When gaseous ZnMe(nPr) (name: methyl(propyl)zinc) is calculated with binary-encounter-Bethe (BEB) theory on G0W0 levels//ωB97X-D3(BJ) (remark: not checked against measurements), the electron-impact TICS at 70 eV is 15.4 Å², the electron-impact TICS at 100 eV is 15.1 Å², the electron-impact TICS at 200 eV is 12.4 Å², the electron-impact TICS at 500 eV is 7.61 Å² and the electron-impact TICS at 1000 eV is 4.75 Å².
We ran binary-encounter-Bethe (BEB) theory on G0W0 levels//ωB97X-D3(BJ) on gaseous BBr2I (name: dibromoiodoborane) (remark: not checked against measurements) and found that its electron-impact TICS at 70 eV is 15.4 Å², its electron-impact TICS at 100 eV is 14.2 Å², its electron-impact TICS at 200 eV is 10.5 Å², its electron-impact TICS at 500 eV is 5.80 Å² and its electron-impact TICS at 1000 eV is 3.43 Å².
We ran binary-encounter-Bethe (BEB) theory on G0W0 levels//ωB97X-D3(BJ) on gaseous TaCl4(NiPr2) (name: tetrachloro(diisopropylamido)tantalum) (remark: not checked against measurements) and found that its electron-impact TICS at 70 eV is 37.7 Å², its electron-impact TICS at 100 eV is 36.4 Å², its electron-impact TICS at 200 eV is 28.4 Å², its electron-impact TICS at 500 eV is 16.4 Å² and its electron-impact TICS at 1000 eV is 9.90 Å².